Computed values

| compound | space group | theory | small-sphere absorption in water over the 400–700 nm range [μm²/μm³] | small-sphere absorption in water over the 700–1350 nm range [μm²/μm³] |
|---|---|---|---|---|
| Ca2GeN2 | No. 64 | r²SCAN | 4.9 | 9.9 |
| Pu2Ti2O5S2 | No. 139 | r²SCAN | 4.3 | 7.4 |
| strontium aluminum germanide (Sr2AlGe) | No. 38 | r²SCAN | 16 | 5.2 |
| Sc-Ni-Ga compound ScNi4Ga8 | No. 139 | r²SCAN | 13 | 5.1 |
| ruthenium aluminum germanide (Ru2AlGe) | No. 123 | r²SCAN | 10 | 14 |
| calcium palladium germanide (Ca3Pd4Ge2) | No. 12 | r²SCAN | 29 | 4.2 |
| Sc4BSe3 | No. 65 | r²SCAN | 16 | 7.3 |
| Y6Si2PSe3 | No. 12 | r²SCAN | 15 | 6.1 |
| barium gold tin germanide (BaAuSnGe2) | No. 107 | r²SCAN | 15 | 4.0 |
| scandium palladium antimonide (Sc2Pd9Sb) | No. 123 | r²SCAN | 11 | 4.4 |
| YNi4Ga6 | P-6m2 | r²SCAN | 17 | 4.3 |
| ScCu2Zn5 | Immm | r²SCAN | 15 | 4.2 |
| Ti4SiAsN2 | P-6m2 | r²SCAN | 15 | 5.0 |
| La3Ga4Al7 | C2/m | r²SCAN | 11 | 3.5 |
| Sr-Rh-Ir-Ga compound SrRhIr2Ga4 | No. 166 | r²SCAN | 17 | 5.2 |
| ytterbium tantalum boride (YbTa2B6) | No. 191 | r²SCAN | 13 | 4.9 |